| Compound | Space group | System | Method | Average volume per atom [Å³ per atom] |
|---|---|---|---|---|
| AlIn3Sb4 | Amm2, orthorhombic | - | r²SCAN | 33.7 |
| Ba4S8SiSn | Pm, monoclinic | - | MACE-MPA-0 (machine-learned potential) | 29.5 |
| GeLa4Sn3 | Cm, monoclinic | - | PBEsol | 29.7 |
| Cu4MgSn | F-43m, cubic | +2% (001) biaxial strain | r²SCAN+rVV10 | 14.4 |
| Ag2FrRbTe2 | C2/m, monoclinic | - | PET-MAD-S 1.6 (machine-learned potential) | 37.0 |
| Cr3CuIr2Zr6 | Cmmm, orthorhombic | - | r²SCAN | 17.6 |
| CsNa2YCl6 | R3 | - | PET-OMAD-S (machine-learned potential) | 29.3 |
| TaNb2Au6 | R-3m | - | PBEsol | 16.8 |
| AlP | P42/mnm, tetragonal | - | r²SCAN+D3(BJ) | 21.3 |
| BrCl5Cs2Ge | I4mm, tetragonal | -0.8% [110] uniaxial strain | r²SCAN | 31.5 |
| Mg2Sn2P3Sb | C2 | - | r²SCAN0+SOC | 26.7 |
| Sn4Si3C | P3m1 | - | HSE06 | 24.2 |